{"formula": "bare monoclinic ZrO2(-111)", "case": "surface O atom (bonded to 3 Zr, and to Zn of the adsorbate; 0.6 Å below the adsorbate-free surface's top heavy atom) beside intact adsorbed ZnEt2, coverage 0.75 per nm²", "xc": "r2SCAN+rVV10", "shortest bond length O-Zr [Å]": 2.14, "longest bond length O-Zr [Å]": 2.36, "bond length O-Zn (to the adsorbate) [Å]": 2.24}